{"compound": "Ag3NbS4", "space_group": "P-43m, no. 215", "method": "DFT-PBEsol", "remark": "doubtful", "effective mass of electrons [m0]": 1.34}
{"compound": "Ge2In2O5", "space_group": "P-3m1, no. 164", "method": "DFT (LDA)", "remark": "doubtful: the gap is so narrow that the bands may be inverted", "effective mass of electrons [m0]": 0.17}
{"compound": "YInBN3", "space_group": "I4mm, no. 107", "method": "mBJ", "computed Eg (direct) [eV]": 0.787}
{"compound": "TaNbV", "space_group": "Imma", "system": "-2.25% biaxial strain in the (001) plane, other dimensions held", "method": "DFT-PBE", "mean density of states in a window of roughly ±0.2 eV centred on EF [states/eV per atom]": 0.928, "E_strain [meV atom⁻¹]": 24.04, "average in-plane stress (tensile positive) [GPa]": -10.47}
{"compound": "Cd2Sn2S3Te", "space_group": "Pmmm", "method": "DFT-r2SCAN", "heat of formation [eV/atom]": -0.45}
{"compound": "FePTe3", "system": "two-dimensional crystal, +1% in-plane uniaxial strain perpendicular to the shortest lattice vector", "method": "DFT (LDA)", "valence band maximum below the vacuum level [eV]": 4.93}
{"compound": "Sb2S2Te", "space_group": "I4/mmm, no. 139", "system": "at 1.5 GPa", "method": "DFT-r2SCAN", "(V − V0)/V0 [%]": -2.794}
{"compound": "Ge7Si5", "space_group": "P3m1", "system": "-3% biaxial strain in the (10-10) plane", "method": "DFT-PBEsol", "E_strain [meV atom⁻¹]": 22.59, "average in-plane stress (tensile positive) [GPa]": -5.788}
{"compound": "GaAlAs2", "space_group": "P3m1, no. 156", "method": "GFN1-xTB (tight binding)", "lowest ω_opt(Γ) (< 0 if imaginary) [1/cm]": 41.41}
{"compound": "In3Al2As5", "space_group": "R3m, no. 160", "method": "DFT-PBE", "atomic volume [Å3/atom]": 27.0}
{"compound": "wurtzite GaSb", "space_group": "P63mc", "system": "at 0.5 GPa", "method": "MACE-MPA-0 (machine-learned potential)", "lowest ω_opt(Γ) (< 0 if imaginary) [1/cm]": 46.96}
{"compound": "LaAlTe3", "space_group": "I-4m2, no. 119", "method": "PET-OMat-S+D3(BJ) (machine-learned potential)", "heat of formation [eV/atom]": -0.82}